r2SCAN+D4 gives α-magnesium chloride (+2.4% biaxial strain in the (0001) plane) a strain-induced change in total energy of 6.606 meV atom⁻¹ and an average of the two in-plane principal stresses (tension taken as positive) of 2.009 GPa. PET-OMat-S (machine-learned potential) gives Ni2Co2RuSi10 (R3m, no. 160) (+3% uniaxial strain along [1-100], other dimensions held) a strain-induced change in total energy of 7.301 meV atom⁻¹ and a uniaxial stress (tension positive) of 5.680 GPa. SevenNet-l3i5+D3(BJ) (machine-learned potential) predicts that BiSbSeTe2 (P1, no. 1) (+4.5% shear strain between [100] and [001]) has a strain-induced change in total energy of 5.528 meV atom⁻¹ and a σ_shear of 1.269 GPa. GGA-PBEsol predicts that ordered Cd0.5Zn0.5Se0.5Te0.5 (P3m1, no. 156) (+0.8% uniaxial strain along [11-20]) has a strain-induced change in total energy of 0.293 meV atom⁻¹ and a uniaxial stress (tension positive) of 0.419 GPa.